Relaxed structures from a DFT study of these cases:
- tricarbonyl(trimethylenemethane)ruthenium adsorbed on a full inhibitor layer of diethyl sulfide (bound by Et2S → C2H5S* + C2H5*; 2.5 per nm²) on bare Ru(0001)
- the reaction Ru(tmm)(CO)3 → Ru(tmm)(CO)2* + CO* (Ru(tmm)(CO)3 = tricarbonyl(trimethylenemethane)ruthenium) at a full inhibitor layer of diethyl sulfide (bound by Et2S → C2H5S* + C2H5*; 2.5 per nm²) on bare Ru(0001)
- the reaction Ru(tmm)(CO)3 → C7H5O3Ru* + H* (by C-H scission; Ru(tmm)(CO)3 = tricarbonyl(trimethylenemethane)ruthenium) at a full inhibitor layer of diethyl sulfide (bound by Et2S → C2H5S* + C2H5*; 2.5 per nm²) on bare Ru(0001)
- the reaction [C2H5S]* + Ru(tmm)(CO)3 → [C2H5S]Ru(tmm)(CO)2* + CO (Ru(tmm)(CO)3 = tricarbonyl(trimethylenemethane)ruthenium) at a full inhibitor layer of diethyl sulfide (bound by Et2S → C2H5S* + C2H5*; 2.5 per nm²) on bare Ru(0001)
- tricarbonyl(trimethylenemethane)ruthenium adsorbed on a full inhibitor layer of diethyl sulfide (bound by Et2S → C2H5S* + C2H5*; 2.5 per nm²), less one molecule per cell, on bare Ru(0001)
- the reaction Ru(tmm)(CO)3 → Ru(tmm)(CO)2* + CO* (Ru(tmm)(CO)3 = tricarbonyl(trimethylenemethane)ruthenium) at a full inhibitor layer of diethyl sulfide (bound by Et2S → C2H5S* + C2H5*; 2.5 per nm²), less one molecule per cell, on bare Ru(0001)

They can include metastable forms and reference structures, such as a clean host or a free molecule. Learned potentials proposed many of the starting structures, and made any amorphous part.

A slab (C16H40Ru100S4), relaxed in r2SCAN+rVV10 with the first 50 atoms held:
160
Lattice="13.485 0 0 -6.7425 11.6784 0 0 0 25" pbc="T T F"
Ru 0 1.557 6
Ru 2.697 1.557 6
Ru 5.394 1.557 6
Ru 8.091 1.557 6
Ru 10.788 1.557 6
Ru -1.349 3.893 6
Ru 1.348 3.893 6
Ru 4.045 3.893 6
Ru 6.742 3.893 6
Ru 9.439 3.893 6
Ru -2.697 6.229 6
Ru 0 6.229 6
Ru 2.697 6.229 6
Ru 5.394 6.229 6
Ru 8.091 6.229 6
Ru -4.046 8.564 6
Ru -1.349 8.564 6
Ru 1.348 8.564 6
Ru 4.045 8.564 6
Ru 6.742 8.564 6
Ru -5.394 10.9 6
Ru -2.697 10.9 6
Ru 0 10.9 6
Ru 2.697 10.9 6
Ru 5.394 10.9 6
Ru 1.348 0.779 8.126
Ru 4.045 0.779 8.126
Ru 6.742 0.779 8.126
Ru 9.439 0.779 8.126
Ru 12.136 0.779 8.126
Ru 0 3.114 8.126
Ru 2.697 3.114 8.126
Ru 5.394 3.114 8.126
Ru 8.091 3.114 8.126
Ru 10.788 3.114 8.126
Ru -1.349 5.45 8.126
Ru 1.348 5.45 8.126
Ru 4.045 5.45 8.126
Ru 6.742 5.45 8.126
Ru 9.439 5.45 8.126
Ru -2.697 7.786 8.126
Ru 0 7.786 8.126
Ru 2.697 7.786 8.126
Ru 5.394 7.786 8.126
Ru 8.091 7.786 8.126
Ru -4.046 10.121 8.126
Ru -1.349 10.121 8.126
Ru 1.348 10.121 8.126
Ru 4.045 10.121 8.126
Ru 6.742 10.121 8.126
Ru 5.391 1.569 10.243
Ru 10.799 1.562 10.238
Ru -2.699 6.221 10.249
Ru 0.004 6.234 10.22
Ru 2.695 6.228 10.246
Ru 8.089 6.219 10.246
Ru 6.742 8.546 10.238
Ru -4.048 8.559 10.231
Ru -1.344 8.562 10.233
Ru 4.052 8.563 10.229
Ru -5.38 10.902 10.248
Ru -2.691 10.886 10.249
Ru -0.004 10.896 10.241
Ru 5.387 10.916 10.229
Ru -0.014 1.541 10.286
Ru 2.692 1.572 10.272
Ru 8.103 1.568 10.257
Ru -1.354 3.899 10.253
Ru 1.355 3.893 10.25
Ru 4.035 3.88 10.254
Ru 6.747 3.886 10.265
Ru 9.434 3.89 10.256
Ru 5.401 6.219 10.252
Ru 1.336 8.574 10.258
Ru 2.719 10.931 10.265
Ru 4.04 0.736 12.277
Ru 1.384 0.781 12.336
Ru 6.733 0.784 12.274
Ru 0.037 3.126 12.288
Ru 5.385 3.146 12.327
Ru 8.087 3.145 12.304
Ru 10.782 3.1 12.322
Ru 4.057 5.44 12.289
Ru 6.781 5.446 12.298
Ru 9.428 5.41 12.295
Ru -1.374 5.456 12.318
Ru 1.381 5.46 12.32
Ru 5.433 7.746 12.339
Ru -2.697 7.782 12.309
Ru -0.004 7.827 12.327
Ru 2.716 7.804 12.287
Ru 8.072 7.757 12.317
Ru -4.042 10.117 12.317
Ru 1.359 10.146 12.294
Ru 4.049 10.134 12.305
Ru -1.311 10.196 12.325
Ru 6.742 10.153 12.261
Ru 9.399 0.752 12.361
Ru 2.766 3.135 12.367
Ru 12.142 0.861 12.57
S 0 6.266 13.992
S -4.091 8.523 14.034
S 4.037 8.499 14.034
C -1.329 11.486 14.068
S 6.772 11.464 14.115
H 4.464 0.41 14.233
H 6.215 0.598 14.198
C 11.718 2.21 14.235
H 4.986 2.982 14.244
H 10.881 3.016 14.189
C 3.864 3.228 14.233
H 0.133 3.461 14.259
C 8.999 0.073 14.367
H 1.57 10.86 14.39
H 4.116 5.404 14.508
H 3.21 11.335 14.711
H 3.46 2.377 14.793
H 11.24 1.511 14.927
C -0.574 2.88 14.907
C 3.709 4.515 15.034
H 7.591 1.611 15.082
H 2.658 4.725 15.238
H -2.018 9.85 15.301
H -0.269 10.036 15.293
C -1.213 10.585 15.302
C 8.503 1.098 15.39
H 0.065 2.153 15.402
H 9.25 1.882 15.534
H -0.903 3.633 15.632
H 2.916 7.159 15.645
H 7.675 8.092 15.602
H 5.055 10.686 15.581
C 8.755 8.149 15.743
C -0.089 6.421 15.834
H -1.926 7.524 15.79
C 3.63 7.971 15.774
C 6.117 10.873 15.752
H 6.616 9.914 15.873
H 4.263 4.476 15.983
H -2.147 5.786 15.963
H 5.439 6.815 15.978
H 9.121 7.147 15.975
H 0.55 7.27 16.084
H 0.351 5.509 16.244
H 3.118 8.825 16.226
H -1.271 11.166 16.232
C -1.522 6.63 16.267
H 8.318 0.634 16.369
H -4.523 10.196 16.399
C 4.849 7.53 16.556
H 5.489 8.373 16.813
C -4.324 9.187 16.767
C 13.112 0.103 16.936
H 12.49 0.997 16.906
H 0.673 0.412 16.99
H -3.263 9.124 17.009
H -1.585 6.746 17.353
H 4.54 7.045 17.486
H -4.89 9.042 17.692
H 6.133 11.242 17.858

A slab (C23H46O3Ru101S4), relaxed in r2SCAN+rVV10 with the first 50 atoms held:
177
Lattice="13.485 0 0 -6.7425 11.6784 0 0 0 27.5" pbc="T T F"
Ru 0 1.557 6
Ru 2.697 1.557 6
Ru 5.394 1.557 6
Ru 8.091 1.557 6
Ru 10.788 1.557 6
Ru -1.349 3.893 6
Ru 1.348 3.893 6
Ru 4.045 3.893 6
Ru 6.742 3.893 6
Ru 9.439 3.893 6
Ru -2.697 6.229 6
Ru 0 6.229 6
Ru 2.697 6.229 6
Ru 5.394 6.229 6
Ru 8.091 6.229 6
Ru -4.046 8.564 6
Ru -1.349 8.564 6
Ru 1.348 8.564 6
Ru 4.045 8.564 6
Ru 6.742 8.564 6
Ru -5.394 10.9 6
Ru -2.697 10.9 6
Ru 0 10.9 6
Ru 2.697 10.9 6
Ru 5.394 10.9 6
Ru 1.348 0.779 8.126
Ru 4.045 0.779 8.126
Ru 6.742 0.779 8.126
Ru 9.439 0.779 8.126
Ru 12.136 0.779 8.126
Ru 0 3.114 8.126
Ru 2.697 3.114 8.126
Ru 5.394 3.114 8.126
Ru 8.091 3.114 8.126
Ru 10.788 3.114 8.126
Ru -1.349 5.45 8.126
Ru 1.348 5.45 8.126
Ru 4.045 5.45 8.126
Ru 6.742 5.45 8.126
Ru 9.439 5.45 8.126
Ru -2.697 7.786 8.126
Ru 0 7.786 8.126
Ru 2.697 7.786 8.126
Ru 5.394 7.786 8.126
Ru 8.091 7.786 8.126
Ru -4.046 10.121 8.126
Ru -1.349 10.121 8.126
Ru 1.348 10.121 8.126
Ru 4.045 10.121 8.126
Ru 6.742 10.121 8.126
Ru 10.778 1.547 10.216
Ru -0.003 1.554 10.231
Ru 2.691 1.558 10.233
Ru 6.728 3.892 10.203
Ru -2.693 6.23 10.239
Ru 0.008 6.23 10.219
Ru 2.7 6.216 10.225
Ru 1.332 8.563 10.244
Ru 4.061 8.554 10.238
Ru -5.392 10.907 10.236
Ru -0.013 10.892 10.219
Ru 2.691 10.919 10.246
Ru 5.386 10.894 10.248
Ru 5.392 1.569 10.257
Ru 8.097 1.567 10.252
Ru -1.351 3.877 10.261
Ru 1.344 3.892 10.252
Ru 4.067 3.889 10.259
Ru 9.442 3.876 10.257
Ru 5.41 6.232 10.273
Ru 8.086 6.233 10.272
Ru 6.747 8.534 10.261
Ru -4.064 8.557 10.259
Ru -1.356 8.579 10.253
Ru -2.687 10.889 10.265
Ru 6.763 0.722 12.279
Ru 1.35 0.762 12.3
Ru 4.032 0.827 12.287
Ru 12.13 0.788 12.294
Ru -0.003 3.105 12.316
Ru 2.687 3.149 12.28
Ru 8.036 3.109 12.286
Ru 10.738 3.146 12.332
Ru 4.021 5.446 12.278
Ru 9.526 5.41 12.316
Ru -1.326 5.451 12.287
Ru 1.369 5.456 12.303
Ru -2.718 7.79 12.302
Ru 0.027 7.792 12.311
Ru 2.682 7.775 12.272
Ru -4.043 10.132 12.306
Ru 1.334 10.114 12.256
Ru 6.76 10.136 12.282
Ru 4.015 10.17 12.288
Ru 9.449 0.815 12.37
Ru 6.72 5.438 12.399
Ru 8.107 7.768 12.443
Ru 5.284 3.075 12.498
Ru 5.359 7.775 12.522
Ru -1.339 10.17 12.551
H 8.122 6.083 13.331
C 6.536 3.965 13.828
C 6.77 8.427 13.924
S 0.085 6.233 14.034
S 3.787 8.676 14.03
H 6.975 0.423 14.12
H 4 1.027 14.145
S 0.001 1.452 14.052
H 7.438 3.264 14.073
S -2.842 9.297 14.071
C 4.394 2.115 14.227
C 10.298 4.016 14.228
H 10.107 5.139 14.192
C -0.401 11.144 14.225
H 2.402 3.158 14.351
O 6.793 9.62 14.355
C 9.592 0.646 14.546
H 9.344 3.588 14.526
H 4.414 5.667 14.532
H 1.301 9.759 14.502
H 10.66 0.81 14.7
H 2.708 11.254 14.658
H -1.219 11.52 14.839
H 5.237 1.956 14.907
C 3.283 2.85 14.962
H -1.207 4.186 15.126
C 6.256 4.618 15.117
Ru 7.117 6.683 15.081
C 0.448 10.185 15.052
C 5.182 5.56 15.303
H -0.154 9.321 15.336
H 7.76 1.524 15.443
C -2.202 3.822 15.371
H 3.657 3.762 15.422
C 8.931 6.842 15.546
H 11.366 2.758 15.594
C 8.821 1.361 15.651
H 2.846 2.214 15.739
C 0.754 5.939 15.741
H 1.779 6.311 15.696
H -4.299 11.297 15.654
H -6.617 11.485 15.749
C -0.283 0.816 15.778
H 0.79 4.851 15.838
H 12.118 0.739 15.867
H 9.249 2.331 15.893
C 3.578 8.569 15.868
C -2.844 9.727 15.876
H 2.5 8.482 16.022
H -1.987 10.38 16.04
H 0.853 10.66 15.954
H 8.117 4.064 16.071
O -3.553 6.747 16.121
H 4.055 7.629 16.143
H -4.997 9.742 16.082
C 7.201 4.629 16.161
H 10.938 4.329 16.282
H 4.796 5.643 16.317
H 5.21 9.905 16.31
C -4.144 10.398 16.257
H -2.676 8.789 16.4
H 3.62 10.666 16.382
H 8.867 0.778 16.583
C 4.171 9.754 16.6
C 6.7 7.525 16.681
H -0.066 7.681 16.726
H -0.028 2.705 16.809
H -1.111 6.259 16.785
C -0.075 6.594 16.824
H 1.391 1.649 16.878
C 0.303 1.667 16.881
H 6.882 4.861 17.17
H -4.12 10.677 17.315
O 6.49 8.004 17.708
H 4.138 9.568 17.676
H -0.031 1.276 17.847
H 0.333 6.343 17.807

A slab (C23H46O3Ru101S4), relaxed in r2SCAN+rVV10 with the first 50 atoms held:
177
Lattice="13.485 0 0 -6.7425 11.6784 0 0 0 27.5" pbc="T T F"
Ru 0 1.557 6
Ru 2.697 1.557 6
Ru 5.394 1.557 6
Ru 8.091 1.557 6
Ru 10.788 1.557 6
Ru -1.349 3.893 6
Ru 1.348 3.893 6
Ru 4.045 3.893 6
Ru 6.742 3.893 6
Ru 9.439 3.893 6
Ru -2.697 6.229 6
Ru 0 6.229 6
Ru 2.697 6.229 6
Ru 5.394 6.229 6
Ru 8.091 6.229 6
Ru -4.046 8.564 6
Ru -1.349 8.564 6
Ru 1.348 8.564 6
Ru 4.045 8.564 6
Ru 6.742 8.564 6
Ru -5.394 10.9 6
Ru -2.697 10.9 6
Ru 0 10.9 6
Ru 2.697 10.9 6
Ru 5.394 10.9 6
Ru 1.348 0.779 8.126
Ru 4.045 0.779 8.126
Ru 6.742 0.779 8.126
Ru 9.439 0.779 8.126
Ru 12.136 0.779 8.126
Ru 0 3.114 8.126
Ru 2.697 3.114 8.126
Ru 5.394 3.114 8.126
Ru 8.091 3.114 8.126
Ru 10.788 3.114 8.126
Ru -1.349 5.45 8.126
Ru 1.348 5.45 8.126
Ru 4.045 5.45 8.126
Ru 6.742 5.45 8.126
Ru 9.439 5.45 8.126
Ru -2.697 7.786 8.126
Ru 0 7.786 8.126
Ru 2.697 7.786 8.126
Ru 5.394 7.786 8.126
Ru 8.091 7.786 8.126
Ru -4.046 10.121 8.126
Ru -1.349 10.121 8.126
Ru 1.348 10.121 8.126
Ru 4.045 10.121 8.126
Ru 6.742 10.121 8.126
Ru 10.779 1.547 10.216
Ru -0.003 1.553 10.233
Ru 2.691 1.559 10.235
Ru 6.728 3.892 10.203
Ru -2.694 6.23 10.236
Ru 0.008 6.229 10.215
Ru 2.697 6.214 10.234
Ru -1.358 8.582 10.248
Ru 1.334 8.566 10.236
Ru 4.061 8.552 10.238
Ru -5.392 10.908 10.236
Ru -0.013 10.892 10.219
Ru 2.692 10.918 10.246
Ru 5.386 10.894 10.248
Ru 5.393 1.569 10.258
Ru 8.096 1.566 10.252
Ru -1.351 3.874 10.258
Ru 1.344 3.895 10.261
Ru 4.068 3.888 10.261
Ru 9.443 3.874 10.256
Ru 5.41 6.23 10.276
Ru 8.085 6.232 10.272
Ru 6.746 8.534 10.258
Ru -4.066 8.559 10.258
Ru -2.689 10.889 10.264
Ru 6.766 0.719 12.28
Ru 1.35 0.762 12.302
Ru 4.034 0.825 12.287
Ru 12.132 0.787 12.294
Ru -0.004 3.101 12.317
Ru 2.689 3.146 12.283
Ru 8.041 3.106 12.285
Ru 10.741 3.147 12.33
Ru 4.024 5.444 12.282
Ru 9.523 5.408 12.314
Ru -1.331 5.455 12.277
Ru 1.376 5.456 12.328
Ru -2.721 7.79 12.299
Ru 0.019 7.795 12.293
Ru 2.68 7.778 12.271
Ru -4.044 10.132 12.306
Ru 1.332 10.11 12.254
Ru 6.759 10.134 12.281
Ru 4.016 10.168 12.287
Ru 9.449 0.812 12.369
Ru 6.724 5.436 12.402
Ru 8.105 7.766 12.439
Ru 5.29 3.072 12.503
Ru 5.358 7.771 12.516
Ru -1.337 10.167 12.552
H 8.125 6.082 13.34
C 6.554 3.957 13.829
C 6.773 8.409 13.928
S 0.022 6.276 14.003
S 3.793 8.665 14.029
H 6.999 0.396 14.122
H 4.015 1.011 14.145
S 0.001 1.442 14.058
H 7.459 3.253 14.068
S -2.849 9.303 14.073
C 4.414 2.097 14.23
C 10.325 4 14.235
H 10.121 5.117 14.198
C -0.393 11.13 14.23
H 2.434 3.149 14.359
O 6.79 9.604 14.35
C 9.584 0.613 14.543
H 9.378 3.561 14.536
H 1.263 9.693 14.536
H 4.454 5.664 14.551
H 2.673 11.224 14.649
H 10.655 0.749 14.699
H -1.211 11.52 14.834
H 5.262 1.931 14.903
C 3.313 2.835 14.969
H -1.159 4.129 15.103
C 6.291 4.608 15.122
Ru 7.161 6.671 15.088
C 0.43 10.164 15.077
C 5.222 5.551 15.32
H 7.77 1.514 15.449
H 3.694 3.745 15.425
C -2.163 3.804 15.368
H -0.207 9.334 15.389
C 8.978 6.834 15.544
H 11.378 2.742 15.611
H -4.324 11.321 15.601
C 8.831 1.341 15.651
H 2.873 2.206 15.75
H 6.854 11.438 15.716
C -0.296 0.768 15.768
H 2.257 5.69 15.835
C 0.217 6.372 15.844
H 12.104 0.69 15.85
H 9.272 2.306 15.886
C 3.6 8.512 15.864
C -2.87 9.76 15.873
H 1.075 4.402 16.046
H 2.532 8.352 16.021
H -2.013 10.413 16.037
H 0.849 10.647 15.968
H 8.16 4.049 16.062
O -3.497 6.745 16.104
H 0.449 7.417 16.054
H 4.137 7.6 16.119
H -5.022 9.779 16.073
C 7.245 4.616 16.159
C -4.171 10.441 16.231
H -2.481 4.336 16.275
C 1.307 5.435 16.31
H 4.845 5.631 16.337
H -0.764 6.137 16.26
H 5.156 9.926 16.327
H -2.711 8.83 16.414
H 3.528 10.602 16.412
H 8.876 0.761 16.584
C 4.127 9.716 16.614
C 6.747 7.533 16.677
C 0.283 1.59 16.896
H 1.37 1.634 16.855
H -0.106 2.608 16.894
H 6.932 4.846 17.17
H -4.149 10.752 17.28
H 1.427 5.498 17.396
O 6.528 8.036 17.691
H 4.106 9.512 17.688
H 0.007 1.127 17.848

A slab (C16H40Ru100S4), relaxed in r2SCAN+rVV10 with the first 50 atoms held:
160
Lattice="13.485 0 0 -6.7425 11.6784 0 0 0 25" pbc="T T F"
Ru 0 1.557 6
Ru 2.697 1.557 6
Ru 5.394 1.557 6
Ru 8.091 1.557 6
Ru 10.788 1.557 6
Ru -1.349 3.893 6
Ru 1.348 3.893 6
Ru 4.045 3.893 6
Ru 6.742 3.893 6
Ru 9.439 3.893 6
Ru -2.697 6.229 6
Ru 0 6.229 6
Ru 2.697 6.229 6
Ru 5.394 6.229 6
Ru 8.091 6.229 6
Ru -4.046 8.564 6
Ru -1.349 8.564 6
Ru 1.348 8.564 6
Ru 4.045 8.564 6
Ru 6.742 8.564 6
Ru -5.394 10.9 6
Ru -2.697 10.9 6
Ru 0 10.9 6
Ru 2.697 10.9 6
Ru 5.394 10.9 6
Ru 1.348 0.779 8.126
Ru 4.045 0.779 8.126
Ru 6.742 0.779 8.126
Ru 9.439 0.779 8.126
Ru 12.136 0.779 8.126
Ru 0 3.114 8.126
Ru 2.697 3.114 8.126
Ru 5.394 3.114 8.126
Ru 8.091 3.114 8.126
Ru 10.788 3.114 8.126
Ru -1.349 5.45 8.126
Ru 1.348 5.45 8.126
Ru 4.045 5.45 8.126
Ru 6.742 5.45 8.126
Ru 9.439 5.45 8.126
Ru -2.697 7.786 8.126
Ru 0 7.786 8.126
Ru 2.697 7.786 8.126
Ru 5.394 7.786 8.126
Ru 8.091 7.786 8.126
Ru -4.046 10.121 8.126
Ru -1.349 10.121 8.126
Ru 1.348 10.121 8.126
Ru 4.045 10.121 8.126
Ru 6.742 10.121 8.126
Ru 2.694 1.547 10.25
Ru 0.004 1.558 10.237
Ru 6.747 3.893 10.234
Ru 9.446 3.88 10.232
Ru -2.696 6.222 10.241
Ru 0.002 6.228 10.22
Ru 5.403 6.217 10.246
Ru 8.083 6.237 10.24
Ru -4.056 8.569 10.242
Ru -1.35 8.579 10.246
Ru 4.052 8.565 10.228
Ru -5.393 10.909 10.237
Ru -0.014 10.894 10.233
Ru 5.4 1.561 10.258
Ru 8.095 1.565 10.271
Ru 10.777 1.556 10.254
Ru -1.353 3.882 10.252
Ru 1.348 3.898 10.26
Ru 4.066 3.89 10.253
Ru 2.705 6.223 10.252
Ru 1.342 8.564 10.254
Ru 6.748 8.555 10.256
Ru -2.691 10.89 10.276
Ru 2.698 10.914 10.259
Ru 5.381 10.898 10.254
Ru 6.756 0.73 12.3
Ru 1.359 0.762 12.318
Ru 4.053 0.837 12.311
Ru 12.119 0.775 12.31
Ru -0.004 3.11 12.318
Ru 8.09 3.122 12.311
Ru 2.712 3.151 12.277
Ru 10.711 3.17 12.341
Ru -1.355 5.445 12.305
Ru 1.376 5.442 12.332
Ru 4.069 5.419 12.284
Ru 9.431 5.447 12.29
Ru 6.714 5.455 12.286
Ru 5.454 7.749 12.349
Ru -2.729 7.774 12.29
Ru 0.024 7.783 12.308
Ru 2.706 7.772 12.306
Ru 8.055 7.758 12.296
Ru -4.087 10.106 12.341
Ru 1.334 10.103 12.277
Ru 4.052 10.132 12.308
Ru 6.773 10.096 12.267
Ru 9.456 0.774 12.411
Ru 5.354 3.092 12.361
Ru -1.335 10.158 12.563
S 0.026 1.544 14.024
S 0.009 6.237 14.004
S 4.108 8.567 14.002
S -2.853 9.222 14.036
C 9.666 4.035 14.053
H 9.342 5.156 14.124
H 6.892 0.403 14.17
H 4.195 1.201 14.238
C 4.594 2.273 14.217
H 8.687 3.53 14.294
C -0.408 11.082 14.263
H 1.445 9.853 14.404
H 2.628 3.267 14.49
C 9.728 0.599 14.604
H 10.75 0.964 14.744
H 5.535 2.17 14.771
H 3.049 11.201 14.771
H -1.22 11.37 14.938
C 3.595 3.106 15.009
C 0.538 10.125 14.981
H -2.048 4.578 15.13
H 3.998 4.103 15.206
H 0.034 9.178 15.173
C 10.583 3.917 15.274
H 10.958 2.9 15.388
H 5.885 10.395 15.376
H 6.657 8.813 15.489
H 7.806 0.903 15.656
C 8.849 1.211 15.694
H 8.84 2.297 15.688
C 0.094 6.421 15.841
H 1.854 7.664 15.796
C 4.524 8.783 15.791
H -4.807 10.438 15.832
C 0.316 1.482 15.862
C -2.922 9.403 15.87
C 5.877 9.446 15.92
H 0.918 10.533 15.925
H -3.408 11.507 15.88
H 1.278 0.981 15.965
H 3.332 2.634 15.968
H 0.965 3.537 15.955
H 2.192 5.947 15.981
H -0.62 7.211 16.087
H 10.067 4.197 16.202
H 4.496 7.784 16.231
H -3.308 8.447 16.229
H 3.719 9.39 16.214
H -1.893 9.525 16.218
H -0.466 0.834 16.266
H -0.265 5.483 16.263
C 1.507 6.747 16.274
C -3.811 10.565 16.259
C 0.316 2.852 16.502
H -0.686 3.275 16.524
H 9.226 0.913 16.683
H 6.112 9.637 16.971
H -3.893 10.634 17.347
H 1.554 6.873 17.359
H 0.681 2.781 17.531

A slab (C16H40Ru100S4), relaxed in r2SCAN+rVV10 with the first 50 atoms held:
160
Lattice="13.485 0 0 -6.7425 11.6784 0 0 0 25" pbc="T T F"
Ru 0 1.557 6
Ru 2.697 1.557 6
Ru 5.394 1.557 6
Ru 8.091 1.557 6
Ru 10.788 1.557 6
Ru -1.349 3.893 6
Ru 1.348 3.893 6
Ru 4.045 3.893 6
Ru 6.742 3.893 6
Ru 9.439 3.893 6
Ru -2.697 6.229 6
Ru 0 6.229 6
Ru 2.697 6.229 6
Ru 5.394 6.229 6
Ru 8.091 6.229 6
Ru -4.046 8.564 6
Ru -1.349 8.564 6
Ru 1.348 8.564 6
Ru 4.045 8.564 6
Ru 6.742 8.564 6
Ru -5.394 10.9 6
Ru -2.697 10.9 6
Ru 0 10.9 6
Ru 2.697 10.9 6
Ru 5.394 10.9 6
Ru 1.348 0.779 8.126
Ru 4.045 0.779 8.126
Ru 6.742 0.779 8.126
Ru 9.439 0.779 8.126
Ru 12.136 0.779 8.126
Ru 0 3.114 8.126
Ru 2.697 3.114 8.126
Ru 5.394 3.114 8.126
Ru 8.091 3.114 8.126
Ru 10.788 3.114 8.126
Ru -1.349 5.45 8.126
Ru 1.348 5.45 8.126
Ru 4.045 5.45 8.126
Ru 6.742 5.45 8.126
Ru 9.439 5.45 8.126
Ru -2.697 7.786 8.126
Ru 0 7.786 8.126
Ru 2.697 7.786 8.126
Ru 5.394 7.786 8.126
Ru 8.091 7.786 8.126
Ru -4.046 10.121 8.126
Ru -1.349 10.121 8.126
Ru 1.348 10.121 8.126
Ru 4.045 10.121 8.126
Ru 6.742 10.121 8.126
Ru 0.002 1.554 10.232
Ru 5.399 1.58 10.245
Ru 10.784 1.558 10.241
Ru -1.358 3.897 10.24
Ru 4.06 3.879 10.249
Ru 6.733 3.881 10.235
Ru -2.7 6.232 10.239
Ru 0.004 6.23 10.222
Ru 8.098 6.225 10.248
Ru -4.048 8.563 10.239
Ru -1.35 8.558 10.241
Ru 4.048 8.565 10.232
Ru -2.695 10.886 10.24
Ru -0.007 10.896 10.248
Ru 5.386 10.912 10.25
Ru 2.687 1.555 10.266
Ru 8.094 1.555 10.272
Ru 1.345 3.9 10.265
Ru 9.438 3.892 10.256
Ru 2.688 6.225 10.261
Ru 5.397 6.225 10.267
Ru 6.74 8.548 10.26
Ru 1.336 8.569 10.273
Ru -5.385 10.905 10.25
Ru 2.7 10.922 10.25
Ru 4.033 0.731 12.276
Ru 1.361 0.762 12.338
Ru 6.713 0.78 12.288
Ru 12.101 0.763 12.332
Ru -0.011 3.108 12.298
Ru 2.736 3.139 12.318
Ru 8.091 3.127 12.309
Ru 10.77 3.117 12.284
Ru -1.408 5.413 12.323
Ru 1.348 5.449 12.343
Ru 4.035 5.432 12.289
Ru 9.396 5.371 12.327
Ru 6.75 5.461 12.29
Ru -2.704 7.787 12.319
Ru -0.019 7.83 12.343
Ru 2.685 7.786 12.312
Ru 5.425 7.764 12.338
Ru 8.067 7.776 12.333
Ru -4.056 10.124 12.32
Ru 1.348 10.141 12.3
Ru 4.059 10.127 12.298
Ru 6.746 10.12 12.261
Ru -1.312 10.184 12.327
Ru 9.416 0.752 12.368
Ru 5.32 3.143 12.362
S 0.021 1.599 14.022
S -0.082 6.234 13.983
S -4.118 8.608 14.047
S 4.044 8.569 14.001
C 8.381 4.627 14.11
C -1.31 11.468 14.08
H 6.205 0.614 14.213
H 3.117 2.996 14.243
C 4.226 3.296 14.236
H 8.019 3.545 14.213
H 4.462 0.351 14.251
C 9.091 0.042 14.373
H 7.458 5.206 14.371
H 1.68 10.817 14.406
H 3.897 5.485 14.457
H 3.331 11.329 14.653
H 4.647 2.477 14.832
C 4.314 4.612 15.007
H 10.222 4.098 15.123
H 7.675 1.496 15.227
C 9.395 4.801 15.25
H 9.826 5.803 15.24
H -1.771 9.675 15.232
H 5.347 4.861 15.257
H -0.1 10.187 15.338
C -1.127 10.553 15.299
C 8.64 1.031 15.443
H 9.369 1.841 15.528
H -5.399 9.804 15.616
H 0.96 2.985 15.696
H 5.337 10.551 15.715
C 0.401 2.05 15.78
C -0.223 6.376 15.812
C 4.054 8.823 15.828
C -4.548 9.14 15.77
H 2.097 0.732 15.902
H 3.728 4.58 15.937
H 1.098 8.066 15.928
H -1.148 6.934 15.981
H 6.181 9.021 15.971
H 1.9 6.51 16.141
H 3.132 9.365 16.051
H -3.708 9.738 16.127
H 8.933 4.628 16.231
H -0.345 5.357 16.187
H 7.858 7.331 16.244
C 5.29 9.591 16.235
H -1.339 11.081 16.238
H -0.561 2.249 16.256
H 4.007 7.83 16.278
H 8.564 0.547 16.427
C 0.995 7.075 16.374
C 1.197 0.968 16.475
H 0.61 0.054 16.575
C 8.62 7.978 16.684
H -3.98 7.371 16.879
H 5.295 9.771 17.314
H 1.494 1.295 17.475
H 0.916 7.181 17.459
H 8.244 8.349 17.642
